{"compound": "ReTiTe4", "space_group": "P-6m2", "method": "optB88-vdW", "remark": "doubtful: it includes the strain energy of another functional's geometry", "heat of formation [eV atom⁻¹]": -0.14}